DFT results

ωB97X-D3(BJ) predicts that an intermediate of the gas-phase ligand exchange Rh(EtCp)(cod) + AlH3 → RhH(cod) + AlH2(EtCp) (singlet, with both the old and the new bonds; cod: 1,5-cyclooctadiene) has a d(Al–C) for the bond formed by the reaction of 2.12 Å and a Mayer bond order of the Al–C bond formed in the reaction of 0.86.
ωB97X-D3(BJ) predicts that the AlH(CH3)2 + H2 → AlH2(CH3) + CH4 TS (protolysis, gas phase) (singlet path) has a breaking Al–C bond length of 2.13 Å, a Mayer bond order of the breaking Al–C bond of 0.65, a breaking H–H bond length of 1.06 Å, a Mayer bond order for the hydrogen–hydrogen bond being cleaved of 0.39, a length of the developing aluminum–hydrogen bond of 1.75 Å and a Mayer bond order (MBO) of the Al–H bond being formed of 0.47.
ωB97X-V predicts that an intermediate in the gas-phase ligand metathesis Co(CH2CHCH2)(CO)3 + AlI3 → CoI(CO)3 + Al(CH2CHCH2)I2 (singlet, with both the old and the new bonds) has a d(Al–C) for the bond formed by the reaction of 1.98 Å and a Mayer bond order of the Al–C bond formed in the reaction of 1.00.